Simulation summary

gas-phase dissociative ionization e⁻ + TMDSO → (CH3)2SiHOSiH(CH2)CH3 + H⁺ + 2 e⁻, parent molecule: 1,1,3,3-tetramethyldisiloxane by r²SCAN-D4//ωB97X-D3(BJ) (remark: not checked against measurements) → thermochemical threshold energy at 0 K 17.72 eV
neutral Ga–N bond hydrolysis in Ga(OH)₂(H₂O)–NH₂ (GaN cluster model) in water, extra explicit H2O: 3, medium: pure water, reaction: hydrolysis by PBE0-D3(BJ)/SMD//B3LYP-D4 (remark: this method missed its lab check; the change with temperature is unreliable; the metal has fewer neighbors than in many solids, so may react far more easily than its film; the metal may hold too few waters; ωB97M-V's barriers on metals are below measured ones) → log10 of the Eyring rate per bond in s⁻¹ (80 °C, in pure water) 4.7, log10 of the Eyring rate per bond in s⁻¹ (160 °C, in pure water) 4.7
fluorinated monoclinic HfO₂(-111) surface at a F coverage of 18.3 nm⁻², ligand transfer F* + SiHCl(CH3)2 → Cl* + SiHF(CH3)2, which hands Cl to a top Hf atom (originally bonded to 5 F and 3 O), 1.31 nm² supercell by transition-state theory on rev-vdW-DF2//r²SCAN+rVV10 (remark: r2SCAN+rVV10 missed its lab check on barriers; a lower path may exist; the starting site has a lower form; the surface is metastable, as it has a lower form) → log10 of the rate of crossing the barrier in s⁻¹ (from the gas at 1 Torr, per free site, 150 °C) -13.3, log10 of the rate of crossing the barrier in s⁻¹ (from the gas at 1 Torr, per free site, 250 °C) -10.7, log10 of the rate of crossing the barrier in s⁻¹ (from the gas at 1 Torr, per free site, 350 °C) -8.9, log10 of the rate constant of crossing the barrier in s⁻¹ (from the adsorbed state, 150 °C) -6.4, log10 of the rate constant of crossing the barrier in s⁻¹ (from the adsorbed state, 250 °C) -2.7, log10 of the rate constant of crossing the barrier in s⁻¹ (from the adsorbed state, 350 °C) -0.2
elementary step SiFI* → SiI* + F* on the Si-terminated (011) surface of MnP-type RhSi (axes b < a < c) by rev-vdW-DF2 (remark: not checked against measurements) → reaction energy (each species adsorbed separately) 0.08 eV
formation of cyclo[CCCHCH(O)CHCH]* and H* from cyclo[CCHCHCH(O)CHCH]* on the Mo(110) facet by r²SCAN+rVV10//rev-vdW-DF2 (remark: the same calculation in rev-vdW-DF2 missed its lab check) → activation barrier from the adsorbed reactant 0.39 eV
amorphous In-Ga-Zn-O (In:Ga:Zn = 2:1:1), In atom (neighbours O at 2.05, 2.12, 2.19 and 2.24 Å; H at 1.89 and 1.94 Å; nearest metal Zn at 2.96 Å; 1.83 Å from the defect) at an O vacancy holding two H (charge +1; as two H on metals; the missing O was bonded to 1 In, 1 Ga and 2 Zn; nearest metals In at 1.8 Å, Zn at 2.2 Å, Zn at 2.2 Å, Ga at 2.3 Å and Zn at 3.5 Å) by r2SCAN (remark: a learned potential made the glass; the structure isn't a minimum in HSE06; this method's Ga and In couplings were 30 to 70% too small in two measured radicals; the isotropic part lacks core polarization; this form is never the stable one in HSE06) → isotropic ¹¹⁵In hyperfine coupling -381 MHz, principal ¹¹⁵In hyperfine value (smallest in size) -360 MHz, principal ¹¹⁵In hyperfine value (middle in size) -387 MHz, principal ¹¹⁵In hyperfine value (largest in size) -396 MHz
clean β-Si₃N₄(0001) surface, surface N atom (bonded to 2 Si, and to C of the adsorbate; 0.4 Å below the adsorbate-free surface's top heavy atom) beside intact adsorbed RuCp2, areal coverage of 0.67 per square nanometer by r²SCAN+rVV10 (remark: the surface is metastable, as it has a lower form; partly dissociated, with a bond stretched by over 18%) → shortest bond length N-Si 1.71 Å, longest bond length N-Si 1.72 Å, bond length N-C (to the adsorbate) 1.45 Å
rock-salt MgO with 2 Be for Mg in 16 formula units, one quasi-random cell, (111) film clamped to the lattice of VN, space group P1, pseudocubic axes a ≤ b ≤ c, single domain at 0 K and fixed strain by r²SCAN+rVV10 with PBEsol's Born charges and ε∞ (remark: not checked against measurements; r2SCAN+rVV10 misses the rise in permittivity seen in real (Be,Mg)O films) → permittivity between fields of ±1 MV/cm (normal to the film) 9.22, polarization induced by 1 MV/cm (normal to the film) 0.73 μC/cm², energy density stored at 1 MV/cm (normal to the film) 0.36 J/cm³
Nb₆Zn₇ in R-3m, r2SCAN-relaxed structure by LAK + Boltzmann transport with a constant mean free path (remark: the same calculation in r2SCAN missed its lab check) → apparent carrier density from the size of the mean Hall coefficient at 295 K 1.33 ×10²² cm⁻³, Hall mobility at 295 K per nm of mean free path 1.46 cm²/(V s)
an O vacancy in amorphous In-Ga-Zn oxide (In:Ga:Zn = 4:1:1), 174-atom sample no. 3 by r2SCAN (remark: a learned potential made the glass; not checked against measurements) → mean energy over all O sites, relative to the most stable form found (charge +2, each only locally relaxed) 1.22 eV, standard deviation of the energy over all O sites (charge +2, each only locally relaxed) 0.59 eV
parallel-stacked bilayer WS₂ in AbA BcB registry, P = 1 GPa along the layer normal, ABC notation starting at the bottom, uppercase for anion sites by optB86b-vdW (remark: not checked against measurements) → electrostatic potential step (vacuum above minus below) -73.0 mV, interlayer shear mode of rigid layers 20.2 cm-1, interlayer breathing mode of rigid layers 34.7 cm-1, splitting of the top two valence bands at K 83 meV, mean electrostatic potential at the upper layer's atoms minus the lower's -71.8 mV
the reaction Ta(NH)F4* → TaNF4* + H* on N-terminated ε-TaN(10-11) by optB88-vdW//rev-vdW-DF2 (remark: the same calculation in rev-vdW-DF2 missed its lab check) → activation barrier from the adsorbed reactant 0.99 eV